Calculated properties

Formula  Theory  Energy from the start [eV]
Si host + 2 C + 1 F (config. 396414)  Ours   (PBEsol)  0.49